| formula | case | functional | remark | segregation energy from the film's middle (negative if favorable) [eV per Ce] |
|---|---|---|---|---|
| a free-standing (101) film of 6 cation layers cut from tetragonal (P42/nmc) HfO2 | indexed on a 3.6 × 3.6 × 5.2 Å cell, bare, doped with 1 Ce for Hf per 45 Å² cell, dopants in the second cation layer | r2SCAN on r2SCAN+rVV10 geometries | the same calculation in r2SCAN+rVV10 missed its lab check; the doped film is only metastable | -0.029 |